First-principles data

Task: estimate the HSE06-D3(BJ)//r2SCAN+rVV10 with a ωB97M-V cluster correction result for the etch step (*Si)2(*SiI)SiI + HI(g) → (*Si)2SiI2 + *SiHI (HI breaking the Si-Si dimer bond) on Si(100)-(2×1), with one I on each dimer atom (1.18 nm² cell) (remark: r2SCAN+rVV10 missed its lab check on barriers; a lower path may exist; includes the strain of a crowded layer).
Answer: intrinsic barrier from the adsorbed state 2.64 eV, ETS relative to the separated reactants 2.40 eV and effective barrier, defined as the largest rise from any state to a later state 2.64 eV

Task: estimate the HSE06-D3(BJ)//r2SCAN+rVV10 result for the reaction CHO2* + H2 → HCOOH + H* at a full inhibitor layer of HCOOH (bound by HCOOH + OH* → CHO2* + H2O; 4.1 per nm²) on a-SiO2 with an OH site density of 4.1 sites/nm² (1.45 nm² cell) (remark: r2SCAN+rVV10 missed its lab check on layers' densities and losses; one patch of a glass that a learned potential made; the slab has a lower form).
Answer: transition-state energy relative to the adsorbed state 1.18 eV, apparent activation energy relative to the separated reactants 1.06 eV, adsorbed-product state energy with respect to the isolated reactants 0.32 eV, overall reaction energy, separated reactants to separated products 0.83 eV and energy of desorption of the volatile product 0.51 eV